DFT results

Lu2PdAg (P4/mmm), using the Sc2PdAg cell parameters
functional: r2SCAN meta-GGA
computed bandgap: 0.00 eV

LiZn2GaO4 (I-42m)
functional: GGA-PBEsol
cell volume per atom: 11.3 Å3/atom

TiRu2IrAl2 (Cmmm)
functional: optB86b-vdW
cell volume per atom: 13.8 Å3/atom

ScZrSi2Bi2 (P4mm)
functional: HISS
electronic DOS in a window of about ±0.2 eV centered on the Fermi energy: 0.363 states/eV per atom
Voigt–Reuss–Hill shear modulus: 67.24 GPa
VRH-averaged elastic modulus E: 160.4 GPa
C11: 172.1 GPa
C12: 49.09 GPa
C13: 49.26 GPa